DFT results

formula	space group	functional	formation energy [eV/atom]
Y2CuGa	Fm-3m	r2SCAN	-0.48
Zr₃PtPd₂Al₃	#189	r2SCAN	-0.91
YInCu	#107	r2SCAN+SOC	-0.29
Y₃AsTe₂	#164	PBEsol	-1.50
Mo2TiTe6	R-3	BEEF-vdW	-0.26
Nb₅Ni	#65	MACE-MPA-0 (machine-learned potential)	-0.03
ZnGePAs	#160	PBEsol	-0.13
TiMo₃C₂P₂	#156	r2SCAN	-0.51
Y₂Cu₃Si	#166	HSE06	-0.33
CsInS₂	#166	vdW-DF2	-1.12
BaLu₂Se₄	#227	MS0	-1.93
SrEuAu₂P₂	#44	PET-OMat-S (machine-learned potential)	-0.93
TaTiC2	Pmmn	PBEsol	-0.86
CdZn₅Se₃Te₃	#156	PBEsol	-0.48
ZnAl₂SnP₄	#121	PET-OMAD-S (machine-learned potential)	-0.37
WC-type ZrSe	#187	AM05	-1.45